With r2SCAN, we obtain for FeIr₃ (P4/mmm) (+3.6% isotropic strain within the (110) plane) a mean atomic volume of 15 Å3/atom. With MS2, we obtain for CaMgO₂ (calcium magnesium oxide) (P4/nmm) a calculated bandgap of 3.2 eV.